* Mg2CoMn3O6 (space group C2/m): r2SCAN+U E$_f$ -2.19 eV atom⁻¹
* Li13Sn5 (space group P-3m1): r2SCAN meta-GGA E$_f$ -0.44 eV atom⁻¹
* ScMnCo$_2$Si$_2$ (space group P2$_1$/m, No. 11): r2SCAN meta-GGA E$_f$ -0.60 eV atom⁻¹
* HPO$_3$ (space group P2$_1$2$_1$2$_1$, No. 19): r2SCAN+rVV10 E$_f$ -1.91 eV atom⁻¹; vs measured: HPO3 (phase not stated): formation enthalpy -948.5 kJ/mol (single crystal, 298 K)
* Os$_3$Ga$_2$Ge$_3$ (space group P$\bar{4}$n2, No. 118): r2SCAN meta-GGA E$_f$ -0.10 eV atom⁻¹
* Ca$_7$Pt$_3$ (space group P6$_3$mc, No. 186): DFT (PBE) E$_f$ -0.70 eV atom⁻¹
* AlBO$_3$ (space group C2/c, No. 15): r2SCAN0 E$_f$ -2.99 eV atom⁻¹
* Cs2CrCl6 (space group Fm-3m): r2SCAN+U E$_f$ -1.67 eV atom⁻¹
* half-Heusler LiMgSb: DFT (PBE) E$_f$ -0.57 eV atom⁻¹
* Cr3Co2GeN (space group Fd-3m): DFT-LDA E$_f$ -0.39 eV atom⁻¹
* K2ZnFeO4 (space group I-4): r2SCAN meta-GGA E$_f$ -1.64 eV atom⁻¹
* Y2Mn2Fe15 (space group R-3m): r2SCAN meta-GGA E$_f$ 0.03 eV atom⁻¹
* K$_3$AgO (space group Pm$\bar{3}$m, No. 221): HSE06 hybrid DFT E$_f$ -0.54 eV atom⁻¹
* BiHg3I3 (space group P31m): r2SCAN+rVV10 E$_f$ -0.24 eV atom⁻¹
* Sr2VMoO6 (space group Fm-3m): r2SCAN meta-GGA E$_f$ -2.87 eV atom⁻¹
* KMg2AlTe4 (space group P3121): HSEsol E$_f$ -0.93 eV atom⁻¹